First-principles data

At the HSE06 on r²SCAN geometries level, an H atom (neighbours Zn at 1.72 Å (which has 4 O), Ga at 1.74 Å (4 O); nearest O at 2.67 and 2.70 Å) at an O vacancy holding one H (charge -1; as H on metal; the missing O was bonded to 2 Ga and 1 Zn; nearest metals Ga at 1.9 Å, Zn at 2.1 Å, Ga at 2.7 Å, Ga at 3.1 Å and Zn at 3.4 Å) in InGaZnO4 in the amorphous state (remark: such values missed their lab check, which had only other elements; a learned potential made the glass; it may ionize in a larger cell; metals trap two of the electrons, and in HSE06 such forms are almost never as stable as charge +1) shows a ²H quadrupolar coupling constant (C_Q) of 0.082 MHz and an electric-field-gradient (EFG) asymmetry η of 0.04.